First-principles data

Formula, Symmetry, Case, Theory, Remark, Result
Sb3Te2S, P-3m1, "neutral Sb vacancy (site 2 of 3), 48-atom cell, from the pure elements", r2SCAN+D4, doubtful, energy of formation 1.4 eV
lithium titanium pyrophosphate, No. 4, "V(O)× center (site 6 of 7), calculated in a cell of 44 atoms", MS-PBEl, -, M_tot per cell 4 Bohr magnetons; highest spin magnetic moment among all atomic sites 0.917 Bohr magnetons
(010) ZnCaAs surface, No. 12, 12.6 Å thick film, DFT (r2SCAN), -, average nearest-neighbor distance ⟨dNN⟩ 2.644 Å; film thickness (nucleus to nucleus) 10.70 Å; minimum nearest-neighbour distance 2.412 Å
CaZr3N4, P63/mmc, "Ti substituting for Zr (site 2 of 2), 1 in 18", OFR2, -, "near-Fermi-level density of states (DOS, window half-width ≈ 0.4 eV) 0.259 states/eV per atom"